Computed values

| Formula | Space group | System | Functional | Result |
|---|---|---|---|---|
| Li4O(O2) | #12 | temperature: 300 | Boltzmann equation in r2SCAN | r²SCAN-calculated mean κph at 300 K 6.87 W m⁻¹ K⁻¹; 300 K lattice thermal conductivity (LTC) in the lowest-κ direction from r2SCAN Boltzmann transport calculations 5.75 W m⁻¹ K⁻¹; κph anisotropy ratio (max/min, 300 K, r2SCAN-BTE) 1.49; mean relative phonon linewidth at 300 K (r2SCAN) 3.3 %; fraction of the phonon thermal conductivity carried by interband tunneling at 300 K (r2SCAN BTE) 16 % |
| Hf2BrCl | #160 | temperature: 300 | scattering in proportion to the density of states in PBE with spin-orbit coupling | Seebeck coefficient α (no doping, 300 K, 1/τ ∝ DOS) 80 μV K⁻¹ |
| PdICl | #14 | - | an independent-particle absorption spectrum (r2SCAN+rVV10, shifted to HSE06's gap) | high-frequency dielectric constant ε∞ in the independent-particle approximation 9.61; variation of the optical absorption onset with polarisation 0.03 eV; computed absorption onset relative to the band gap 0.03 eV |
| P8S3 | #146 | - | r2SCAN+rVV10 with independent particles and HSE06's gap, at 589 nm | birefringence at 589 nm (if below the direct band gap) 0.034; index of refraction at λ = 589 nm (if hν is below the direct bandgap) 2.66 |